MoO$_{2}$F on O/Mo(110) at an O precoverage of 10.7 atoms/nm², in-plane cell area 1.12 nm² | rev-vdW-DF2 (remark: the layer rearranges into a higher form than its reference, and a lower one may exist; the layer has a lower arrangement that the search missed) | shortest bond from adsorbate Mo to surface Mo 2.65 Å | shortest bond from adsorbate O to surface Mo 2.07 Å | Mo-F bond length within the adsorbate 1.84 Å | longest Mo-O bond length within the adsorbate 1.97 Å